Simulation summary

compound  symmetry  case  theory  remark  result
ceria (CeO2)  Fm-3m  Se on O's site  HSE06  r2SCAN misplaces the host's 4f levels; an unsure finite-size correction; the host's gap may be too narrow  transition level above valence band (+6/0) 2.19 eV; transition level below conduction band (+6/0) 1.44 eV
non-passivated (11-20) surface of 4H-SiC  -  C atom (bonded to H and 2 C; one of 2 alike) of intact adsorbed aniline, coverage 0.93 per nm²  r2SCAN ΔSCF on r2SCAN+rVV10 geometries  not checked against measurements  core-level C 1s binding-energy shift (relative to C bonded to H and 2 C in gaseous aniline, a mean over 2 such atoms) -0.28 eV; initial-state part of the C 1s shift (relative to C bonded to H and 2 C in gaseous aniline, a mean over 2 such atoms) 1.38 eV; final-state (screening) part of the C 1s shift (relative to C bonded to H and 2 C in gaseous aniline, a mean over 2 such atoms) -1.66 eV
titanium-doped, cation-deficient Zn0.67Mg0.33O, hexagonal BN-like polymorph with planarity enforced, 4.17% dopant and 4.17% compensating vacancies on cation sites  -  stress-free, one quasi-random Zn28Mg16Ti2O48 cell  r2SCAN+rVV10  -  effective coordination number of Zn 4.6; mean bond length of Zn 2.031 Å; effective coordination number of Mg 4.6; mean bond length of Mg 2.021 Å; effective coordination number of Ti 4.5; mean bond length of Ti 1.886 Å
amorphous HfO2 film on a monolayer of WS2  -  Hf atom (bonded to 6 O at 1.95 to 2.68 Å; 2.5 Å from the defect's centre; 2.5 Å into the amorphous HfO2 from the interface) at an O vacancy (charge +2; 1.1 Å into the amorphous HfO2 from the interface) in a stack  r2SCAN ΔSCF on HSE06+D3(BJ) geometries  atoms' shifts narrowly missed their lab check; one small model of the interface; atoms move off their sites; the defect has rebonded away from its first site; the frozen core made Hf's shifts 21% too large in test molecules  core-level Hf 4f binding-energy shift (relative to the mean line inside the amorphous HfO2 without the defect) 0.04 eV
alpha-quartz GeO2  P3121  vacancy of Ge, net spin 0 μB at charge 0 and 1 μB at charge -1, in a metastable form at charge -1  HISS  one charge is never the lowest (negative U); this method missed its lab check  transition level above valence band (0/-1) 6.05 eV; transition level below conduction band (0/-1) 0.86 eV
zircon-type ZrSiO4  -  Al–P defect pair (AlSi–PSi), charge 0, Cs symmetry  RPBE at r2SCAN's lattice  -  mean distance from P to 4 O neighbours (for the defect's P) 1.550 Å
AlN, layered hexagonal, buckling suppressed by constraint, cation-site dopants Be (25%) and Ti (25%)  -  stress-free, one quasi-random Al24Be12Ti12N48 cell  PBEsol  the same calculation in HSE06 missed its lab check  theoretical band gap (counting any defect levels) 0.30 eV
α-cristobalite SiO2(101) slab bearing 4.9 single silanols (≡Si-OH) per square nanometer of surface  -  band of the bend of OH bonded to Si (mixed with the Si-O stretch of OH bonded to Si; motion of the slab's own bonds; the 3rd highest in wavenumber of 3 such; one mode per cell) at the reacting site after the step O-H* + HfCp(NMe2)3 → O-Hf(C5H5)(NMe2)2* + HNMe2, 1.6 nm² cell  PBEsol  not checked against measurements; the product may have lower forms  infrared intensity (per cell, field normal to the surface) 3.1 km/mol
amorphous Ga-Zn mixed oxide with a molar Ga-to-Zn ratio of 1:5  -  O atom (bonded to 1 Ga and 2 Zn; 3.50 Å from the defect) at an O vacancy (charge +2; the missing O was bonded to 1 Ga and 3 Zn; nearest metals Ga at 2.0 Å, Zn at 2.1 Å, Zn at 2.6 Å, Zn at 2.7 Å and Ga at 3.2 Å)  HSE06 on r2SCAN geometries  such values missed their lab check; a learned potential made the glass  quadrupole coupling C_Q of ¹⁷O 3.94 MHz
amorphous In-Ga mixed oxide with a molar In-to-Ga ratio of 1:5  -  Ga atom (bonded to 5 O at 1.86 to 2.10 Å), defect-free, quenched sample 5  r2SCAN with semicore states  such values missed their lab check; a learned potential made the glass  quadrupole coupling C_Q of ⁷¹Ga -14.0 MHz
diamond cubic elemental silicon  -  Ge–Se defect pair (GeSi–SeSi), charge +1, spin 1/2, about C3v symmetry, nucleus: Si with 4 Si at 2.35 to 2.36 Å, 3.67 Å from the atom with the most spin, mean of 3 alike  r2SCAN on HSE06 geometries  probably depends on the cell's size  net spin on the atom (in its Voronoi cell) 0.010 electrons
interstitial O in a non-crystalline In-Ga-Zn mixed oxide (In:Ga:Zn = 4:2:3 by moles of metal)  -  at a site where it rests at charge 0 as a peroxide ion, with O bonded to In at 2.12 Å, In at 2.20 Å, In at 2.55 Å, and O bonded to Zn at 1.94 Å, In at 2.18 Å, Ga at 2.23 Å  r²SCAN  a learned potential made the glass; not checked against measurements, and a related check on crystals missed; a single hole may be bound too weakly; one site in one model; includes a lasting rearrangement of the glass  transition level below conduction band (0/-1) 0.69 eV; transition level above valence band (0/-1) 0.56 eV